DFT results

Crystal	Symmetry	Functional	Width of hyperbolic range [eV]	Mean interband ε2 from 800 to 2500 nm
SrMgPt	P4/nmm	r²SCAN	0.00	30
Au2HfZn	P4/mmm, no. 123	r²SCAN	0.00	32
Au6Ca5Zn	Immm, no. 71	r²SCAN	0.00	32
LaNi4Zn	Cmmm	r²SCAN	0.00	44
Ga2NiY5	Pbam, no. 55	r²SCAN	0.00	35
Ag2Ga3Mg	Pmc2_1, no. 26	r²SCAN	0.00	73
In2La3Zn3	Cmcm, no. 63	r²SCAN	0.00	37
AlBa2In4Zn3	P-4m2, no. 115	r²SCAN	0.00	22
CaCu4Ga8	I4/mmm, no. 139	r²SCAN	0.00	68
As2CaNi4	P4_2/mnm, no. 136	r²SCAN	0.00	41
CaAu2Zn3	C2/m	r²SCAN	0.00	60
In6LaPd4	P-6m2, no. 187	r²SCAN	0.00	50